Computed values

PBE+D3(BJ) run on monoclinic Hf3ZrSe8 (C2/m), free-standing 2D crystal, 2 ML finished: energy of cleavage = 0.5 J/m^2
LDA run on orthorhombic SnGeSe2 (Pmc21), free-standing 2D crystal, 3 ML finished: energy of cleavage = 0.5 J/m^2
PBE+D3(BJ) run on 2H-WSSe (P63mc), free-standing 2D crystal, 4 ML finished: energy of cleavage = 0.7 J/m^2
LDA run on rhombohedral SnHgS2 (R3m), free-standing 2D crystal, 1 ML finished: energy of cleavage = 0.8 J/m^2
vdW-DF-C09 run on rhombohedral gallium monosulfide (GaS) (R-3m), free-standing 2D crystal, 3 ML finished: energy of cleavage = 0.4 J/m^2
LDA run on trigonal InGaSeTe (P3m1), free-standing 2D crystal, 3 ML finished: energy of cleavage = 0.2 J/m^2
r2SCAN+rVV10 run on orthorhombic tin(II) oxide (SnO) (Pmn21), free-standing 2D crystal, 1 ML finished: energy of cleavage = 0.4 J/m^2
LDA run on GaGeTe (R-3m), sheet, 2 layers finished: energy of cleavage = 0.2 J/m^2
optB88-vdW run on monoclinic TaWSe4 (C2/m), free-standing 2D crystal, 1 ML finished: energy of cleavage = 0.4 J/m^2
PBE+D3(BJ) run on trigonal magnesium aluminium hydride (MgAl2H8) (P-3m1), free-standing 2D crystal, 2 ML finished: energy of cleavage = 0.4 J/m^2
PBE+D3(BJ) run on monoclinic TiSnS4 (P2/m), free-standing 2D crystal, 2 ML finished: energy of cleavage = 0.4 J/m^2
PBE+D3 run on 1T-SnSSe, free-standing 2D crystal, 4 ML finished: energy of cleavage = 0.3 J/m^2
PBE+D3(BJ) run on β-GaSe (P63/mmc), sheet, 4 layers finished: energy of cleavage = 0.3 J/m^2
PBE+D3(BJ) run on rhombohedral Bi2Te2S (R-3m), free-standing 2D crystal, 1 ML finished: energy of cleavage = 0.4 J/m^2
r2SCAN+rVV10 run on Sn2PtS3Se3 (Cm), sheet, 2 layers finished: energy of cleavage = 0.3 J/m^2
rVV10 run on C (Fmmm), sheet, 2 layers finished: energy of cleavage = 0.4 J/m^2
rev-vdW-DF2 run on monoclinic CdCoCl4 (C2/m), free-standing 2D crystal, 2 ML finished: energy of cleavage = 0.2 J/m^2
PBE+D3(BJ) run on monoclinic Hf3ZrS4Se4 (Pm), free-standing 2D crystal, 2 ML finished: energy of cleavage = 0.4 J/m^2
PET-OMat-S+D3(BJ) (machine-learned potential) run on TiPBr (P3m1), sheet, 1 layer finished: energy of cleavage = 0.5 J/m^2
r2SCAN+D3(BJ) run on 2H-niobium(IV) selenide (P63/mmc), free-standing 2D crystal, 3 ML finished: energy of cleavage = 0.5 J/m^2
r2SCAN+D3(BJ) run on tolbachite (copper dichloride), free-standing 2D crystal, 3 ML finished: energy of cleavage = 0.2 J/m^2
LDA run on monoclinic molybdenum sulfoselenide (MoSeS) (C2/m), free-standing 2D crystal, 1 ML finished: energy of cleavage = 0.3 J/m^2
LDA run on 1T-tantalum disulphide, free-standing 2D crystal, 2 ML finished: energy of cleavage = 0.3 J/m^2
PET-OMAD-S+D3(BJ) (machine-learned potential) run on orthorhombic diantimony triselenide (Sb2Se3) (Pnma), free-standing 2D crystal, 1 ML finished: energy of cleavage = 0.9 J/m^2